First-principles data

According to DFT (PBEsol), the (100) Ag3PTe4 surface (No. 31) (13.0 Å film) has an ionization energy of 4.53 eV.
At the DFT (PBEsol) level, a (001) slab of titanium tantalum carbide (Ti2Ta2C3) (No. 12) (15.5 Å film) shows a work function of 3.25 eV.
At the hybrid DFT (HSE06) level, cubic CaSiO3 perovskite (Pm-3m) shows a calculated widest band gap in the vicinity of the Fermi level of 5.820 eV and a calculated energy of the lowest unoccupied state relative to the highest occupied state of 5.820 eV.
At the WC level, a (100) slab of tungsten aluminum oxide (WAlO4) (No. 65) (6.3 Å film) shows a D(E) averaged from about 0.2 eV below to about 0.2 eV above EF of 0.151 states/eV per atom.
At the hybrid DFT (HSE06) level, cobalt gallium carbide (Co5GaC2) (No. 71) (remark: not the ground state) shows a calculated band-gap energy of 0.00 eV.
According to optB86b-vdW, ordered Sn0.375Ge0.625 (No. 25) has a D(E) averaged from about 0.4 eV below to about 0.4 eV above EF of 0.097 states/eV per atom.
According to HSE12s, a (010) slab of strontium indium aluminum silicide (Sr3InAlSi2) (No. 44) (9.5 Å film) has a work function of 3.15 eV.
At the r2SCAN+rVV10 level, potassium lead molybdenum oxide (K2PbMo2O8) (No. 166) (remark: doubtful) shows an electron effective mass of 1.46 m_e.
According to hybrid DFT (HSE06), Sc3PtNi2 intermetallic (No. 123) has a calculated band-gap energy of 0.00 eV.
At the hybrid DFT (HSE06) level, a (010) slab of lanthanum indium germanide (La2InGe) (No. 38) (13.9 Å film) shows a calculated band-gap energy of 0.00 eV.
At the DFT (PBEsol) level, iron cobalt nickel boride (Fe3Co4NiB4) (No. 8) shows a D(E) averaged from about 0.4 eV below to about 0.4 eV above EF of 0.905 states/eV per atom, a spin polarisation of the electronic states near the Fermi level of -39.94 % and a largest single-site spin moment (m_max) of 1.969 Bohr magnetons.
According to optPBE-vdW, Hf3Si2 (P4/mbm) has a D(E) averaged from about 0.4 eV below to about 0.4 eV above EF of 0.681 states/eV per atom.